Computed values

amorphous InGaZnO₄ quenched at 270 K/ps, O atom (bonded to 1 In, 1 Ga and 2 Zn; 2.82 Å from the defect) at an O vacancy (charge 0; the missing O was bonded to 2 In and 2 Zn; nearest metals Zn at 1.5 Å, Zn at 1.9 Å, In at 1.9 Å, In at 2.4 Å and Ga at 3.5 Å) / r2SCAN (remark: such values missed their lab check; a learned potential made the glass) / quadrupole coupling C_Q of ¹⁷O: 3.39 MHz / field-gradient asymmetry η: 0.24